Simulation summary

Calculations on Cl7 Pr1 Zr1 [No. 131] with r2SCAN+rVV10 yield an atomic volume of 37.2 Å^3/atom. With HSE06, with r2SCAN's spin-orbit correction and a shift set by hand, we obtain for CdZn3Si4As8 [P-4] (light: 638, lifetime: 1, gap: HSE06, bands: semilocal, shift: 0.16) (remark: with an input set by hand) a computed absorber band gap in the cell of 1.89 eV. With r2SCAN+U, we obtain for Mo3 O5 [No. 165] an E_form of -1.93 eV atom⁻¹. With r2SCAN+rVV10, we obtain for Ge1 Sb2 Sr5 [No. 62] an atomic volume of 35.5 Å^3/atom. With r2SCAN+U, we obtain for O12 V5 [No. 14] a modulus of rigidity of 34 GPa and a modulus of elasticity in tension of 83 GPa. With DFT-r2SCAN, we obtain for FeOsO4 [Cmmm] a crystallographic density D_x of 8.13 g/cm3, an E_compound − E_competing phases of 12 meV per atom and a cohesive energy of the solid of 5.38 eV atom⁻¹. With r2SCAN+D4, we obtain for arsenic telluride [No. 82] an E_form of 0.09 eV atom⁻¹. In the lab, As2Te3 (monoclinic, C2/m) shows a formation enthalpy of -37.7 kJ/mol, or -0.0781 eV/atom (298.15 K). Calculations on a (010)-oriented Al1 Sb1 Se1 Zn1 surface [No. 29] with r2SCAN+rVV10 yield a surface formation energy of 0.38 J m-2. Calculations on Co1 In1 [No. 191] with the RPA on a reaction (on r2SCAN's orbitals) yield an energy released on reaction with solid S (RPA) of 1.56 eV per S atom. With DFT-HSE06, we obtain for Ag11 Al1 F39 Fe3 Mg11 O3 [No. 143] a computed band-gap energy of 3.23 eV. With r2SCAN+rVV10, we obtain for Al1 P4 Ti3 [No. 10] an E_form of -0.96 eV atom⁻¹. Calculations on Ga1 In1 Ni1 O4 [No. 91] with r2SCAN+U yield a net magnetic moment μ of 0.00 Bohr magnetons per atom.